## MoSi2 (moly disilicide) [No. 139], v(Mo) center
PBEsol + dilute-defect thermodynamics results
remark: the same calculation in r2SCAN missed its lab check on diffusion in compounds; may not be converged with the cell's size
apparent activation energy of defect formation at 300 °C in the perfectly stoichiometric compound: 2.37 eV
apparent activation energy of defect formation at 300 °C for a 0.2 at.% Mo excess: 5.71 eV
apparent activation energy of defect formation at 300 °C for a 0.2 at.% Si excess: -0.01 eV